Calculated properties

Q: What does LDA give for cubic Co4TiAl3 (space group #229) (remark: doubtful)?
A: The K0 is 212 GPa.